First-principles data

r²SCAN run on K₃NiO₂ [P4₂/mnm, #136] finished: C11 = 68.6 GPa, C12 = 41.7 GPa, C13 = 19.1 GPa, C33 = 37.4 GPa, C44 = 8.8 GPa, C66 = 33.8 GPa
r²SCAN run on WNi₈Ir₂ [P1̄, #2] finished: average QTAIM atomic volume of W = 13.4 Å3, average QTAIM atomic volume of Ni = 10.4 Å3, average QTAIM atomic volume of Ir = 15.5 Å3
r2SCAN+rVV10 run on CuGaCOCl₄ [P1̄, #2] finished: C44 = 6.9 GPa, C55 = 1.8 GPa, C66 = 3.5 GPa, C14 = -1.0 GPa, C15 = 0.4 GPa, C16 = -0.5 GPa
r²SCAN run on Ti₂PdIn [P2₁/m, #11] finished: PDOS(EF) of titanium 3d orbitals per eV per atom of Ti = 0.73, PDOS(EF) of palladium 4d orbitals per eV per atom of Pd = 0.22, PDOS(EF) of indium 5s orbitals per eV per atom of In = 0.022, PDOS(EF) of indium 5p orbitals per eV per atom of In = 0.30
r²SCAN run on CaY₂In₃ [P4/mmm, #123] finished: CIELAB lightness L* = 83, CIELAB a* = -3, b* value = -1, metric chroma C*ab = 3
r2SCAN shifted to the HSE06 gap run on Li₃Nd₂YSe₆ [C2/m, #12] (remark: 4f levels left out) finished: calculated optical absorption onset relative to Eg = 1.03 eV, photon energy at which the direct absorption coefficient reaches 10 μm⁻¹ = 3.31 eV, absorption coefficient at 589 nm from direct transitions = 0.00 per μm, maximum theoretical PV efficiency for a 0.5-micrometer-thick absorber (direct absorption only) = 2.0 %
r²SCAN run on La2Zn3Al [Fmmm] finished: number of electrons in occupied 3p states per Al atom = 2.8, Al 3p-band center vs. EF (occupied states) = -1.57 eV
r²SCAN run on HfIn [C2/m, #12] finished: Re εr at 633 nm wavelength = 1.1, optical dielectric constant (imaginary part, 633 nm) = 24